First-principles data

Cl$_2$ on hydroxyl-covered β-Ga$_2$O$_3$(010), terminal OH density 5.8 nm⁻², bridging OH density 5.8 nm⁻², 0.73 intact molecules per nm²
functional: r2SCAN+rVV10
shortest Cl-O bond length between adsorbate and surface: 2.15 Å
minimum H-bond length, surface O-H···Cl (H···acceptor distance): 2.22 Å
largest adsorption-induced change in Cl-Cl bond length: 0.181 Å